Q: What does PBE0-D3(BJ)//ωB97X-D3(BJ) give for the gas-phase dissociation BCl2(NHMe) → BCl2 + NHMe (remark: not checked against measurements)?
A: The D_0 is 5.45 eV.

Task: estimate the CCSD(T)//ωB97X-D3(BJ) result for gas-phase SI2 fragmenting into SI and atomic iodine (remark: not checked against measurements).
Answer: D_0 1.53 eV

Q: What does CCSD(T)//ωB97X-D3(BJ) give for the gas-phase dissociation SeH(NEtMe) → SeH + NEtMe (remark: not checked against measurements)?
A: The D_0 is 2.04 eV.

Task: estimate the B2GP-PLYP-D3(BJ)//ωB97X-D3(BJ) result for gas-phase TaH3 fragmenting into TaH2 and atomic hydrogen (remark: not checked against measurements; a ground state's spin is unsure).
Answer: D_0 3.15 eV

Task: estimate the B2GP-PLYP-D3(BJ)//ωB97X-D3(BJ) result for the gas-phase dissociation SiCl2(NH3) → SiCl(NH3) + Cl (remark: not checked against measurements).
Answer: D_0 4.40 eV

Q: What does B2GP-PLYP-D3(BJ)//ωB97X-D3(BJ) give for the gas-phase dissociation WCl4(OH) → WCl3(OH) + Cl (remark: not checked against measurements)?
A: The D_0 is 3.29 eV.

Task: estimate the CCSD(T)//ωB97X-D3(BJ) result for the gas-phase dissociation TiF2(NMe2) → TiF2 + NMe2 (remark: not checked against measurements).
Answer: D_0 3.92 eV

Task: estimate the r2SCAN-D4//ωB97X-D3(BJ) result for the gas-phase dissociation B(OMe) → B + OCH3 (remark: not checked against measurements).
Answer: D_0 6.04 eV

Task: estimate the r2SCAN-D4//ωB97X-D3(BJ) result for the gas-phase dissociation dioxane → C4H7O2 (SMILES [CH]1COCCO1) + H (parent molecule: 1,4-dioxane) (remark: not checked against measurements).
Answer: D_0 3.87 eV

Q: What does PBE0-D3(BJ)//ωB97X-D3(BJ) give for the gas-phase dissociation AlH2(tBu) → AlH2 + tBu (remark: not checked against measurements)?
A: The D_0 is 2.68 eV.

Q: What does ωB97M-V//ωB97X-D3(BJ) give for the gas-phase dissociation ScCl3(PH3) → ScCl3 + PH3 (remark: not checked against measurements)?
A: The D_0 is 0.87 eV.

Task: estimate the CCSD(T)//ωB97X-D3(BJ) result for gas-phase PO(OH) fragmenting into P(OH) and atomic oxygen (remark: not checked against measurements).
Answer: D_0 7.08 eV

Task: estimate the ωB97M-V//ωB97X-D3(BJ) result for the gas-phase dissociation Si(NCO)4 → Si(NCO)3 + NCO (remark: not checked against measurements).
Answer: D_0 5.38 eV

Q: What does B2GP-PLYP-D3(BJ)//ωB97X-D3(BJ) give for the gas-phase dissociation Ru(C2Me2)(CO)4 → Ru(CO)4 + MeC≡CMe (C2Me2: 2-butyne) (remark: not checked against measurements)?
A: The D_0 is 1.13 eV.

Q: What does CCSD(T)//ωB97X-D3(BJ) give for Ti(SH)2(g) dissociating to Ti(SH)(g) and SH(g) (remark: not checked against measurements)?
A: The D_0 is 3.88 eV.

Q: What does r2SCAN-D4//ωB97X-D3(BJ) give for the gas-phase dissociation B(CH2tBu)Cl2 → BCl2 + CH2tBu (remark: not checked against measurements)?
A: The D_0 is 4.00 eV.